Simulation summary

- In2TeSe [R3m]: rev-vdW-DF2 cell volume per atom 33.7 Å³/atom
- Mo2 W1 [No. 164]: GGA-PBEsol cell volume per atom 15.5 Å³/atom
- O9 Pb3 Ti2 Zr1 [No. 99], +2% biaxial strain parallel to (001): GGA-PBEsol cell volume per atom 13.3 Å³/atom
- Al1 Ga1 O6 Y2 [No. 187]: SevenNet-l3i5 (machine-learned potential) cell volume per atom 12.5 Å³/atom